DFT results

Ge_2Si≡Ge• centre near the interface of SiO₂ on relaxed Si₀.₂₅Ge₀.₇₅(001), 0.5 Å into the Si0.25Ge0.75 from interface 2, total charge 0, reaction: Ge• + NH3 → Ge-NH2 + H; HSE06 (remark: one path at one site in one model; the bonds that change differ from those named; the released atom ends up bonded, not free; an end point may not be fully relaxed; not checked against measurements); saddle-point energy relative to the neutral dangling bond and NH₃ at infinite separation: 1.14 eV; relative energy of the final state (zero: separated neutral dangling bond and NH₃ gas molecule): 0.68 eV